DFT results

Sn(NMe2)4 adsorbed on hydroxylated monoclinic HfO2(-111), with 2.3 terminal OH and 2.3 bridging OH per nm², coverage 0.76 per nm², reacted: SnC8H25N4 (with H from the surface, on Hf and O)
functional: RPBE-D3//r2SCAN+rVV10
remark: not checked against measurements; other products may be lower
adsorption energy with surface reaction, referenced to the gas-phase molecule (exothermic negative): -2.28 eV

NiSi(010) (clean surface, Pnma indexing, b = shortest axis), C atom (bonded to 3 H and C; one of 2 alike) of intact adsorbed HNEt2, coverage 0.89 per nm²
functional: r2SCAN ΔSCF on r2SCAN+rVV10 geometries
remark: its lab check passed, but had no case like this; the thin slab distorts; the surface is metastable, as it has a lower form; the hole is probably overscreened in this small cell
C 1s core-level binding energy relative to EF (calibrated against one experimental peak): 285.45 eV

bare Cu(111), reaction [C2H5O]* + HfCp(NMe2)3 → NMe2* + [C2H5O]Hf(C5H5)(NMe2)2 (HfCp(NMe2)3 = (cyclopentadienyl)tris(dimethylamido)hafnium) at a full inhibitor layer of ethanol (bound by EtOH → C2H5O* + ½ H2; 4.7 per nm²), 1.48 nm² cell, gas at 10 Pa
functional: transition-state theory on optB88-vdW//r2SCAN+rVV10
remark: not checked against measurements; an unconfirmed saddle; with estimated vibrations
log10 k_fwd (k_fwd in s⁻¹, adsorbed reactant) at 250 °C: 3.2

neutral Rb atom interacting with a neutral La atom in vacuum, lowest electronic state found, relative to the separate atoms
functional: scalar-relativistic r2SCAN
remark: not checked against measurements; r2SCAN's free La atom has a configuration that isn't the lowest in CCSD(T)
interatomic potential at 1.8 Å: 16.46 eV
interatomic potential at 2 Å: 8.498 eV
interatomic potential at 2.2 Å: 4.197 eV
interatomic potential at 2.4 Å: 1.954 eV
interatomic potential at 2.6 Å: 0.810 eV
interatomic potential at 2.8 Å: 0.208 eV

Sn(NMe2)4 adsorbed on amorphous SiO2 with 4.1 OH per nm², coverage 0.69 per nm², intact
functional: rev-vdW-DF2//r2SCAN+rVV10
remark: the same calculation in r2SCAN+rVV10 missed its lab check; one small patch, and a learned potential made the glass; the surface is metastable, as it has a lower form; at best metastable, as a reacted form is lower in r2SCAN+rVV10
E_slab+ads − E_slab − E_ads,free: -1.53 eV

amorphous In-Zn-O with In:Zn = 1:3, O atom (bonded to 1 In and 3 Zn; 2.50 Å from the defect) at an O vacancy holding one H (charge -1; as H on metal; the missing O was bonded to 1 In and 3 Zn; nearest metals Zn at 1.5 Å, Zn at 1.8 Å, In at 2.0 Å, Zn at 2.5 Å and Zn at 3.1 Å)
functional: r2SCAN meta-GGA
remark: not checked against measurements; a learned potential made the glass; it may ionize in a larger cell; metals trap two of the electrons, and in HSE06 such forms are almost never as stable as charge +1; without the cell's charged background, about 0.2 eV higher per unit of positive charge; with the core hole its sign may differ
initial-state oxygen 1s core-electron binding energy minus its mean value in the film without defects: -0.14 eV
ΔEB(O 1s, initial state) with respect to the same site in the defect-free cell: -0.07 eV

Pd adatom on free-standing monolayer InSe
functional: HSE06 hybrid DFT
remark: such sites, shapes and spins missed their lab check
total spin moment, charge state +1: 1 Bohr magnetons
nearest-neighbour Pd–Se distance in charge state +1: 2.35 Å
height of palladium above the surface atomic plane of the 2D layer (charge state +1): 0.09 Å
Bader charge of Pd for the defect in charge state +1: -0.08 e
total spin moment, charge state 0: 0.0 Bohr magnetons
nearest-neighbour Pd–Se distance in charge state 0: 2.54 Å

gas-phase reaction SiH3(iPr) → SiH2 + C3H8
functional: CCSD(T)//PBE0-D3(BJ)
remark: the same calculation in ωB97M-V missed its lab check
enthalpy of activation, ΔH‡, at T = 298 K for one step: 277.0 kJ/mol